Calculations on a Zn atom (neighbours O at 1.94, 1.96 and 2.01 Å; H at 1.62 Å; nearest metal Zn at 2.99 Å; 1.62 Å from the defect) at interstitial H (charge -1; as H on metal; nearest metals Zn at 1.6 Å, Zn at 1.8 Å, Ga at 2.6 Å, Zn at 2.7 Å and In at 3.2 Å) in amorphous InGaZnO4 with HSE06 on r2SCAN geometries (remark: such values missed their lab check; a learned potential made the glass; usually not the lowest form at this charge) yield a C_Q(⁶⁷Zn) of 19.8 MHz and an electric-field-gradient (EFG) asymmetry η of 0.54.